Calculated properties

When a neutral missing Si atom (4-fold site) in monoclinic Y3Pd2Si3 in P2_1/m, monoclinic (32-atom simulation cell) is calculated with r2SCAN, the mean radial shift ⟨Δr⟩ of the defect's first neighbours (negative if inward) is 0.112 Å and the largest host-atom relaxation distance is 0.188 Å.
When a neutral missing Se atom in tetragonal Sc2AsSe in P4/mmm, tetragonal (32-atom simulation cell) is calculated with r2SCAN, the mean radial shift ⟨Δr⟩ of the defect's first neighbours (negative if inward) is 0.024 Å and the largest host-atom relaxation distance is 0.032 Å.
When a neutral Ni vacancy (6-fold site) in Ni2AgAl3 in P3m1 (24-atom cell) is calculated with r2SCAN (remark: doubtful: the result may have an error that comes from the set-up or the analysis), the mean radial shift ⟨Δr⟩ of the defect's first neighbours (negative if inward) is -0.037 Å.
We ran r2SCAN on neutral Na on the Ag site in tetragonal Na2AgAsS4 in I-4, tetragonal (32-atom simulation cell) and found that its mean radial shift ⟨Δr⟩ of the defect's first neighbours (negative if inward) is 0.026 Å and its largest host-atom relaxation distance is 1.004 Å.